r2SCAN+SOC predicts that Ca3MgBr2Cl6 in C2/m, #12 has a valence-band spin-splitting energy of 0.00 meV, a spin-splitting coefficient α_VB of 0.00 eV Å, a conduction-electron spin splitting of 0.00 meV and a conduction-band spin-splitting coefficient α of 0.00 eV Å.
r²SCAN gives VW in P4/nmm, #129 a ρλ figure of merit along the worst transport axis of 6.23 ×10⁻¹⁶ Ω m².
r2SCAN+rVV10 gives C8H11FN6O7 in Cc, #9 a formation energy from the elements of -0.5 eV per atom.
HSE06 gives CaMg2RuH8 in P-3m1, #164 a computed smallest direct gap of 4.52 eV and a computed E_gap with SO coupling of 3.67 eV.
r²SCAN gives Sr3Ag2Ga9 in Immm an electric field gradient (EFG) V_zz at silver nuclei of -1.47 ×10²¹ V/m² and an asymmetry parameter of the electric field gradient at Ag of 0.47.
r2SCAN+rVV10 gives RbMgZnCl5 in C2/c, #15 a shortest Zn–Cl bond length of 2.26 angstrom, a shortest Mg–Cl bond length of 2.39 angstrom and a shortest Rb–Cl bond length of 3.17 angstrom.
r²SCAN predicts that CrRh4CuAl2 in P4/mmm, #123 has a DOS at the Fermi level of 0.36 per eV per atom.
r²SCAN predicts that La3RhGa3Ge2 in P-62m, #189 has a La-5d N(E_F) per eV per La atom of 0.50, a La-4f N(E_F) per eV per La atom of 0.058, a Rh-4d N(E_F) per eV per Rh atom of 0.60, a Ga-4s N(E_F) per eV per Ga atom of 0.093, a Ga-4p N(E_F) per eV per Ga atom of 0.24 and a Ge-4s N(E_F) per eV per Ge atom of 0.047.